MgZnIn4O8 [F-43m]; LDA (remark: doubtful); harmonic average of the effective mass of holes over crystal directions: 1.585 mₑ
Al2BiLuO6 [R3], (0001) plane strained biaxially by +2.4%, remaining dimensions unchanged; HSE06@PBE; theoretical electronic band gap: 4.19 eV
Al3TaTi2 [Pmmm], ε_biax = +1% in the (100) plane; EAM (force field) (remark: doubtful: it relaxed to a cell whose proportions differ from the given one's by over 8%); average volume per atom: 17.9 Å³ per atom
KBBF (Be2KBO3F2), ε_biax = -0.75% in the (0001) plane; r2SCAN; conduction-band effective mass: 0.59 mₑ